Calculated properties

HfV2N (P4/nmm) | HSE06 hybrid DFT (remark: without LO-TO splitting) | highest zone-center phonon frequency 532 cm⁻¹
W3TiCN3 (Amm2, No. 38) | DFT (PBEsol) (remark: without LO-TO splitting) | highest zone-center phonon frequency 680 cm⁻¹
Cr3Si-type PtTi3, at 3 GPa | DFT (PBEsol) (remark: without LO-TO splitting) | highest zone-center phonon frequency 319 cm⁻¹
Ga2AlBP4 (Amm2), -3% uniaxial strain along [010] | DFT (PBEsol) (remark: without LO-TO splitting) | highest zone-center phonon frequency 642 cm⁻¹
KB2AsO6 (R-3, No. 148) | DFT (PBEsol) (remark: without LO-TO splitting) | highest zone-center phonon frequency 1219 cm⁻¹
BiZnCsBr6 (P312, No. 149) | DFT-LDA (remark: without LO-TO splitting) | highest zone-center phonon frequency 178 cm⁻¹
In2Te5 (diindium pentatelluride) (I4/m, No. 87), -1.5% biaxial strain in the (001) plane | HSE06 hybrid DFT (remark: without LO-TO splitting) | highest zone-center phonon frequency 194 cm⁻¹
ordered Cs0.5K0.5HBr2 (I422, No. 97) | SevenNet-0+D3(BJ) (machine-learned potential) (remark: without LO-TO splitting) | highest zone-center phonon frequency 632 cm⁻¹
Al2ScYN4 (P2/m, No. 10) | PET-MAD-S 1.6 (machine-learned potential) (remark: without LO-TO splitting) | highest zone-center phonon frequency 721 cm⁻¹
BiYO2I2 (P4mm, No. 99), +1% biaxial strain in the (001) plane | rVV10 (remark: without LO-TO splitting) | highest zone-center phonon frequency 438 cm⁻¹
GaCo (P2_13, No. 198) | DFT (PBEsol) (remark: without LO-TO splitting) | highest zone-center phonon frequency 298 cm⁻¹
SnIrZrLi (F-43m, No. 216) | PET-OMat-S (machine-learned potential) (remark: without LO-TO splitting) | highest zone-center phonon frequency 364 cm⁻¹